Simulation summary

| Formula | Space group | Case | Theory | Remark | Result |
|---|---|---|---|---|---|
| a-SiO2 (4.1 OH/nm²) | - | reaction SiMe3(NHSiMe3) → hmds* + H* (by N-H scission, opening one of the surface's Si-O bonds; SiMe3(NHSiMe3) = hexamethyldisilazane), lateral cell area 1.45 nm², under 10 Pa of gas | transition-state theory on optB88-vdW//r2SCAN+rVV10 | r2SCAN+rVV10 missed its lab check on sticking probabilities; one patch of a glass that a learned potential made; the adsorbed and transition states count from slightly different forms of the surface; the product can fall back, so it assumes a further step that takes 1 s; the slab has a lower form; with estimated vibrations | log₁₀ of the net reaction rate per surface site (s⁻¹) at 150 °C, side reactions ignored -8.7; log₁₀ of the net reaction rate per surface site (s⁻¹) at 250 °C, side reactions ignored -9.4; log₁₀ of the net reaction rate per surface site (s⁻¹) at 350 °C, side reactions ignored -10.5; log₁₀ of the net reaction rate per surface site (s⁻¹) at 450 °C, side reactions ignored -11.3 |
| β-Si3N4(0001) surface with 6.0 NH2/nm² and 6.0 NH/nm² | - | reaction N-HfCl(NH2)2* + NH3 → N-Hf(NH2)3* + HCl (co-reactant's ligand exchange; following N-H* + HfCl4 → N-HfCl3* + HCl and then N-HfCl3* + NH3 → N-HfCl2(NH2)* + HCl and then N-HfCl2(NH2)* + NH3 → N-HfCl(NH2)2* + HCl; the grafted Hf is bonded to one N and three NH2 of the surface), slab model with a 1.50 nm² lateral cell | ωB97M-V//r2SCAN+rVV10 | r2SCAN+rVV10 missed its lab check on barriers | activation energy with respect to the adsorbed reactant 0.82 eV; transition state energy with respect to the isolated reactants 0.35 eV; activation energy of the reverse reaction starting from an intermediate 0.81 eV; E_a,overall incl. desorption (largest energy increase from any state to a later one) 2.07 eV |
| Pt | #225 | bound vacancy–hydrogen pair, equilibrium vacancies, 1 bar H2, compound formation excluded | RPBE on rescaled r2SCAN geometries | not checked against measurements; run without spin, though r2SCAN would give the crystal moments | log₁₀ c_eq (dissolved H atoms per host atom, T = 100 °C) -11.5; log₁₀ c_eq (dissolved H atoms per host atom, T = 400 °C) -7.5; log₁₀ c_eq (dissolved H atoms per host atom, T = 800 °C) -5.6 |
| Pca2₁ HfO2 with Y on 6.25% and Ta on 6.25% of the cation sites | - | zero pressure, one Hf28Y2Ta2O64 SQS | r2SCAN+rVV10 | - | Born effective charge Z* of Y (average) 4.00 e; Born effective charge Z* of Hf (average) 5.22 e; Born effective charge Z* of Ta (average) 6.18 e; Born effective charge Z* of O (average) -2.60 e |
| gaseous CFBrI | - | name: bromofluoroiodomethyl radical | ωB97M-V//ωB97X-D3(BJ) | - | cation relaxation energy (E_relaxed − E_neutral geometry) -0.74 eV; ΔE_relax (anion, neutral geometry → anion geometry) -1.33 eV |
| gas-phase reaction CH3N(CH3)CH2CHNCH3 → HN(CH3)2 + CH2CHNCH2 | - | - | r2SCAN-D4//PBE0-D3(BJ) | not checked against measurements | ΔH_r(T = 298 K) 81.8 kJ mol⁻¹ |
| Si(111), with one H on each top Si atom | - | etch step (*Si)GeBr3 + HF(g) + H2O(g) → *SiH + GeBr3F(g) + H2O(g) (HF breaking the last Ge-Si back bond, with H2O as the proton's relay), 1.15 nm² cell | r2SCAN+rVV10 | not checked against measurements | co-adsorption energy of the two reactant molecules (negative if bound) -0.86 eV; ΔE_rxn with reactants and products at infinite separation 0.27 eV; energy of the adsorbed products relative to the separated reactants -0.26 eV; desorption energy E_des of both gas-phase products 0.53 eV |
| pre-reactive complex for the oxidative addition reaction Co(CO)3 + HI → CoHI(CO)3 in the gas phase | - | total electron spin 1/2 | ωB97X-D3(BJ) | - | I-H internuclear distance for the bond broken in going from reactants to products 1.62 Å; MBO of the I–H bond that breaks in the reaction 0.95; Co–I distance (bond formed in the reaction) 2.53 Å; Mayer bond index of the Co-I bond that the reaction creates 0.55; Co–H distance (bond formed in the reaction) 3.35 Å; Mayer bond index of the Co-H bond that the reaction creates 0.00 |
| homogeneous gas-phase silylation step NbF5 + SiHCl3 → Nb(SiCl3)F4 + HF | - | - | PW6B95-D3(BJ)//ωB97X-D3(BJ) | not checked against measurements | ΔH_r(T = 298 K) 152.1 kJ mol⁻¹ |
| isolated W adatom on W(110) with in-surface In at a concentration of 1/4 ML | - | - | transition-state theory on r2SCAN+rVV10 | not checked against measurements; the adatom is metastable, as it's lower once it enters or rearranges the surface; the added element's arrangement is assumed | surface-diffusion hop rate per path, lowest-barrier direction, 25 °C 5e-33 s⁻¹; surface-diffusion hop rate per path, lowest-barrier direction, 100 °C 5.7e-24 s⁻¹; surface-diffusion hop rate per path, lowest-barrier direction, 250 °C 1.2e-13 s⁻¹; surface-diffusion hop rate per path, lowest-barrier direction, 400 °C 6.5e-08 s⁻¹ |
| wurtzite Al0.75Sc0.25N with Si on 6.25% of the cation sites and compensating vacancies on 2.08% of the cation sites | - | (0001) film at -2% biaxial strain, one quasi-random Al32Sc12Si3N48 cell | r2SCAN+rVV10 | - | crystal density 3.423 g/cm³; effective polar phonon frequency perpendicular to c 635 cm-1; effective polar phonon frequency along c 540 cm-1 |
| clean Cu(100) surface | - | etch step SF6(g) → 2 F (each on 2 Cu) + SF4 (on 1 Cu), where the SF4 is held only through its F, with no bond from its S to the surface (SF6 breaking its S-F bond), periodic surface cell, 1.01 nm² in area | r2SCAN+rVV10 | a structure isn't fully relaxed | transition-state Bader charge of the reacting Cu atom 0.10 e; transition-state Bader charge of the reacting S atom 3.31 e; transition-state Bader charge of the reacting F atom -0.61 e |